DFT results

amorphous InGaZnO4 (cooled at 3 K/ps), In atom (bonded to 5 O; 3.73 Å from the defect) at interstitial H (charge -1; as H on metal; nearest metals Zn at 1.6 Å, Zn at 1.8 Å, Ga at 3.0 Å, Zn at 3.4 Å and Zn at 3.4 Å) | HSE06 on r2SCAN geometries (remark: such values missed their lab check, which had only other elements; a learned potential made the glass; usually not the lowest form at this charge; includes a lasting rearrangement of the glass) | quadrupole coupling C_Q of ¹¹⁵In: 223 MHz
a-In–Ga–Zn–O with cation ratio In:Ga:Zn = 4:2:3, In atom (bonded to 5 O; to 6 O without the defect; 2.04 Å from the defect) at an O vacancy (charge +2; the missing O was bonded to 2 In, 1 Ga and 1 Zn; nearest metals In at 2.0 Å, Zn at 2.3 Å, Ga at 2.3 Å, In at 2.7 Å and In at 3.4 Å) | LAK on r2SCAN geometries (remark: such values missed their lab check, which had only other elements; a learned potential made the glass; the structure isn't a minimum in HSE06) | quadrupole coupling C_Q of ¹¹⁵In: 273 MHz
amorphous In-Ga-O with In:Ga = 3:1, In atom (with a share of the trapped electrons; neighbours O at 2.08, 2.11, 2.29 and 2.32 Å; nearest metal In at 2.84 Å; 2.73 Å from the defect) at interstitial H (charge -1; as a hydroxyl; nearest metals In at 2.6 Å, In at 2.6 Å, In at 2.7 Å, Ga at 2.8 Å and Ga at 2.9 Å) | HSE06 on r2SCAN geometries (remark: such values missed their lab check, which had only other elements; a learned potential made the glass; it may ionize in a larger cell; metals trap two of the electrons, and in HSE06 such forms are almost never as stable as charge +1) | quadrupole coupling C_Q of ¹¹⁵In: 300 MHz | field-gradient asymmetry η: 0.64
a-In–Ga–Zn–O with cation ratio In:Ga:Zn = 3:1:1, In atom (bonded to 6 O; 3.24 Å from the defect) at an O vacancy (charge 0; the missing O was bonded to 3 In; nearest metals In at 1.7 Å, In at 1.8 Å, In at 2.2 Å, In at 3.2 Å and Ga at 3.6 Å) | HSE06 on r2SCAN geometries (remark: such values missed their lab check, which had only other elements; a learned potential made the glass) | quadrupole coupling C_Q of ¹¹⁵In: 218 MHz
a-In–Ga–Zn–O with cation ratio In:Ga:Zn = 2:1:1, In atom (bonded to 5 O; 2.62 Å from the defect) at an O vacancy (charge +2; the missing O was bonded to 4 In; nearest metals In at 2.1 Å, In at 2.5 Å, In at 2.6 Å, In at 2.7 Å and Zn at 3.6 Å) | HSE06 on r2SCAN geometries (remark: such values missed their lab check, which had only other elements; a learned potential made the glass) | quadrupole coupling C_Q of ¹¹⁵In: -209 MHz
In₂O₃ in the amorphous phase, In atom (bonded to 5 O; 2.75 Å from the defect) at interstitial H (charge +1; as a hydroxyl; nearest metals In at 2.7 Å, In at 2.8 Å, In at 3.1 Å, In at 3.2 Å and In at 3.2 Å) | r²SCAN (remark: such values missed their lab check, which had only other elements; a learned potential made the glass; includes a lasting rearrangement of the glass) | quadrupole coupling C_Q of ¹¹⁵In: -208 MHz | field-gradient asymmetry η: 0.30
amorphous In-Ga-Zn oxide (In:Ga:Zn = 10:1:1), In atom (bonded to 6 O at 2.14 to 2.27 Å), defect-free, quenched sample 4 | r²SCAN (remark: such values missed their lab check, which had only other elements; a learned potential made the glass) | quadrupole coupling C_Q of ¹¹⁵In: 164 MHz | field-gradient asymmetry η: 0.56
a-In–Ga–Zn–O with cation ratio In:Ga:Zn = 3:1:2, In atom (bonded to 4 O; 2.67 Å from the defect) at interstitial H (charge -1; as a hydroxyl; nearest metals Zn at 2.4 Å, Zn at 2.4 Å, Zn at 2.6 Å, In at 2.6 Å and In at 2.7 Å) | LAK on r2SCAN geometries (remark: such values missed their lab check, which had only other elements; a learned potential made the glass; it may ionize in a larger cell; metals trap two of the electrons, and in HSE06 such forms are almost never as stable as charge +1) | quadrupole coupling C_Q of ¹¹⁵In: -279 MHz
amorphous In-Zn oxide (In:Zn = 5:1), In atom (bonded to 5 O; 2.72 Å from the defect) at interstitial H (charge -1; as H on metal; nearest metals In at 1.9 Å, In at 2.0 Å, In at 2.7 Å, In at 2.9 Å and In at 3.4 Å) | LAK on r2SCAN geometries (remark: such values missed their lab check, which had only other elements; a learned potential made the glass; usually not the lowest form at this charge; includes a lasting rearrangement of the glass) | quadrupole coupling C_Q of ¹¹⁵In: -239 MHz
a-In–Ga–Zn–O with cation ratio In:Ga:Zn = 2:1:2, In atom (bonded to 5 O; to 6 O without the defect; 2.60 Å from the defect) at an O vacancy holding two H (charge 0; as two H on metals; the missing O was bonded to 2 In, 1 Ga and 1 Zn; nearest metals Zn at 1.9 Å, In at 2.2 Å, Ga at 2.3 Å, In at 2.6 Å and Zn at 3.1 Å) | HSE06 on r2SCAN geometries (remark: such values missed their lab check, which had only other elements; a learned potential made the glass; includes a lasting rearrangement of the glass) | quadrupole coupling C_Q of ¹¹⁵In: 171 MHz
a-In–Ga–Zn–O with cation ratio In:Ga:Zn = 4:1:1, In atom (bonded to 5 O; 3.14 Å from the defect) at interstitial H (charge +1; as a hydroxyl; nearest metals In at 2.7 Å, In at 2.7 Å, In at 2.8 Å, In at 3.0 Å and In at 3.1 Å) | HSE06 on r2SCAN geometries (remark: such values missed their lab check, which had only other elements; a learned potential made the glass; the structure isn't a minimum in HSE06; includes a lasting rearrangement of the glass; the sign means little, as η is near 1) | quadrupole coupling C_Q of ¹¹⁵In: -373 MHz
amorphous In-Zn-O with In:Zn = 1:1, In atom (bonded to 5 O; to 6 O without the defect; 2.75 Å from the defect) at interstitial H (charge -1; as a hydroxyl; nearest metals Zn at 2.7 Å, In at 2.7 Å, In at 2.8 Å, Zn at 2.8 Å and In at 3.0 Å) | LAK on r2SCAN geometries (remark: such values missed their lab check, which had only other elements; a learned potential made the glass; it may ionize in a larger cell; metals trap two of the electrons, and in HSE06 such forms are almost never as stable as charge +1; includes a lasting rearrangement of the glass) | quadrupole coupling C_Q of ¹¹⁵In: -326 MHz
amorphous In-Ga-O with In:Ga = 2:1, In atom (with a share of the trapped electrons; neighbours O at 2.08, 2.10 and 2.12 Å; nearest metal In at 2.90 Å; 3.64 Å from the defect) at interstitial H (charge -1; as a hydroxyl; nearest metals Ga at 2.3 Å, In at 2.6 Å, Ga at 2.7 Å, In at 3.0 Å and Ga at 3.5 Å) | LAK on r2SCAN geometries (remark: such values missed their lab check, which had only other elements; a learned potential made the glass; it may ionize in a larger cell; metals trap two of the electrons, and in HSE06 such forms are almost never as stable as charge +1; includes a lasting rearrangement of the glass) | quadrupole coupling C_Q of ¹¹⁵In: 201 MHz | field-gradient asymmetry η: 0.53